Computed values

[transition-state theory on optB88-vdW//r2SCAN+rVV10] bare Ru(0001), reaction Ru(tmm)(CO)3 → Ru(tmm)(CO)2* + CO* (Ru(tmm)(CO)3 = tricarbonyl(trimethylenemethane)ruthenium) at a full inhibitor layer of N,N-dimethylaniline (bound by PhNMe2 → C8H10N* + ½ H2; 1.9 per nm²), 1.57 nm² cell, gas at 10 Pa (remark: not checked against measurements; from a constrained structure, not a true saddle; the inhibitors move aside, over an unknown barrier; the top may be a constrained point on the way into the layer; with estimated vibrations): log₁₀ of the net reaction rate per surface site (s⁻¹) at 150 °C, side reactions ignored = -10.3, log₁₀ of the net reaction rate per surface site (s⁻¹) at 250 °C, side reactions ignored = -8.6, log₁₀ of the net reaction rate per surface site (s⁻¹) at 350 °C, side reactions ignored = -7.4
[transition-state theory on rev-vdW-DF2//r2SCAN+rVV10] a-Al2O3 slab with 7.2 surface OH per nm², reaction O-[C3H9Si]* + Ru(EtCp)2 → O-Ru(EtCp)* + [C3H9Si]EtCp (Ru(EtCp)2 = bis(ethylcyclopentadienyl)ruthenium) at a full inhibitor layer of (dimethylamino)trimethylsilane (bound by SiMe3(NMe2) + H* → SiC3H9* + C2H7N; 2.7 per nm²), less one molecule per cell,, A = 1.11 nm², P = 10 Pa (remark: not checked against measurements; one patch of a glass that a learned potential made; the slab has a lower form; with estimated vibrations): log₁₀ of the net reaction rate per surface site (s⁻¹) at 150 °C, side reactions ignored = -36.0, log₁₀ of the net reaction rate per surface site (s⁻¹) at 250 °C, side reactions ignored = -29.3, log₁₀ of the net reaction rate per surface site (s⁻¹) at 350 °C, side reactions ignored = -24.9
[transition-state theory on optB88-vdW//r2SCAN+rVV10] bare Mo(110), reaction Hf(NMe2)4 → C8H23HfN4* + H* (by C-H scission; Hf(NMe2)4 = tetrakis(dimethylamido)hafnium) at a full inhibitor layer of acetic acid (bound by AcOH → C2H3O* + O* + ½ H2; 3.9 per nm²), less one molecule per cell,, 1.54 nm² cell, gas at 10 Pa (remark: not checked against measurements; an unconfirmed saddle; assumes that the H is carried off; with estimated vibrations): log₁₀ of the net reaction rate per surface site (s⁻¹) at 150 °C, side reactions ignored = 4.1, log₁₀ of the net reaction rate per surface site (s⁻¹) at 250 °C, side reactions ignored = 4.1, log₁₀ of the net reaction rate per surface site (s⁻¹) at 350 °C, side reactions ignored = 4.0
[transition-state theory on rev-vdW-DF2//r2SCAN+rVV10] a-SiO2 slab with 4.1 surface OH per nm², reaction O-H* + Hf(NMe2)4 → O-Hf(NMe2)3* + HNMe2 (Hf(NMe2)4 = tetrakis(dimethylamido)hafnium) at a full inhibitor layer of 2,2,6,6-tetramethyl-3,5-heptanedione (enol) (bound by Hthd + OH* → C11H19O2* + H2O; 1.4 per nm²), A = 1.45 nm², P = 10 Pa (remark: not checked against measurements; from a constrained structure, not a true saddle; one patch of a glass that a learned potential made; the reference layer relaxed to a lower form; the slab has a lower form; with estimated vibrations): log₁₀ of the net reaction rate per surface site (s⁻¹) at 150 °C, side reactions ignored = -12.6, log₁₀ of the net reaction rate per surface site (s⁻¹) at 250 °C, side reactions ignored = -11.2, log₁₀ of the net reaction rate per surface site (s⁻¹) at 350 °C, side reactions ignored = -10.3
[transition-state theory on optB88-vdW//r2SCAN+rVV10] clean amorphous HfO2, reaction MoO2Cl2 → MoO2Cl* + Cl* at a full inhibitor layer of (dimethylamino)trimethylsilane (bound by SiMe3(NMe2) → SiC3H9* + C2H6N*; 0.8 per nm²), A = 1.19 nm², P = 10 Pa (remark: not checked against measurements; one patch of a glass that a learned potential made; the product can fall back, so it assumes a further step that takes 1 s; with estimated vibrations): log₁₀ of the net reaction rate per surface site (s⁻¹) at 250 °C, side reactions ignored = -1.5, log₁₀ of the net reaction rate per surface site (s⁻¹) at 400 °C, side reactions ignored = -3.8, log₁₀ of the net reaction rate per surface site (s⁻¹) at 550 °C, side reactions ignored = -5.5
[transition-state theory on r2SCAN+rVV10] bare TiN(100) surface, reaction Mo(PhEt)2 → Mo(PhEt)* + PhEt* (Mo(PhEt)2 = bis(ethylbenzene)molybdenum) at a full inhibitor layer of ethanol (bound by EtOH → C2H5O* + ½ H2; 6.7 per nm²), less one molecule per cell,, A = 1.78 nm², P = 10 Pa (remark: not checked against measurements; a by-product's leaving isn't counted; from a constrained structure, not a true saddle; with estimated vibrations): log₁₀ of the net reaction rate per surface site (s⁻¹) at 150 °C, side reactions ignored = -28.3, log₁₀ of the net reaction rate per surface site (s⁻¹) at 250 °C, side reactions ignored = -23.3, log₁₀ of the net reaction rate per surface site (s⁻¹) at 350 °C, side reactions ignored = -19.8
[transition-state theory on optB88-vdW//r2SCAN+rVV10] amorphous Si3N4 with 4.3 NH2 and 4.3 NH per nm², reaction N-H* + HfCl4 → N-HfCl3* + HCl at a full inhibitor layer of benzoic acid (bound by PhCOOH + NH2* → C7H5O2* + NH3; 4.3 per nm²), 1.16 nm² cell, gas at 10 Pa (remark: not checked against measurements; from a constrained structure, not a true saddle; its edge-sharing tetrahedra may be unusually reactive; one patch of a glass that a learned potential made; the final products' energy is unknown; the slab has a lower form; with estimated vibrations): log₁₀ of the net reaction rate per surface site (s⁻¹) at 150 °C, side reactions ignored = -34.7, log₁₀ of the net reaction rate per surface site (s⁻¹) at 250 °C, side reactions ignored = -28.5, log₁₀ of the net reaction rate per surface site (s⁻¹) at 350 °C, side reactions ignored = -24.2
[transition-state theory on r2SCAN+rVV10] bare (110) face of tungsten, reaction [C5H7O2]* + Mo(C6H6)2 → [C5H7O2]Mo(C6H6)* + C6H6 at a full inhibitor layer of acetylacetone (enol) (bound by Hacac → C5H7O2* + ½ H2; 2.7 per nm²), A = 1.48 nm², P = 10 Pa (remark: not checked against measurements; a spectator ligand has slipped on or left its metal; a structure isn't fully relaxed; from a constrained structure, not a true saddle; with estimated vibrations): log₁₀ of the net reaction rate per surface site (s⁻¹) at 150 °C, side reactions ignored = -18.3, log₁₀ of the net reaction rate per surface site (s⁻¹) at 250 °C, side reactions ignored = -15.1, log₁₀ of the net reaction rate per surface site (s⁻¹) at 350 °C, side reactions ignored = -12.9